- AlPd2Nb (P4/mmm, no. 123), at 8 GPa: v2-sregTM mean density of states in a window of roughly ±0.2 eV centred on EF 0.568 states/eV per atom, average band velocity magnitude at EF 4.801 10⁵ m/s
- fluorite-type CoSi2 (Fm-3m, no. 225), +2% isotropic strain within the (110) plane: r2SCAN mean density of states in a window of roughly ±0.2 eV centred on EF 0.336 states/eV per atom, average band velocity magnitude at EF 7.529 10⁵ m/s, intraband plasma frequency ωp (isotropic average) 6.430 eV, bulk resistivity × MFP, directional mean 9.485 10⁻¹⁶ Ω m², total energy per atom referenced to zero strain 9.788 meV/atom, average of the two in-plane principal stresses (tension taken as positive) 5.752 GPa [measured: unstrained CoSi2 (Fm-3m): plasma energy 5.8 eV (optical)]